First-principles data

Formula & Space group & Theory & Remark & Hole conductivity effective mass (directional harmonic mean) [m₀] \\
\hline
SnGeSeTe & No. 6 & rev-vdW-DF2 & doubtful: the gap is so narrow that the bands may be inverted & 0.223 \\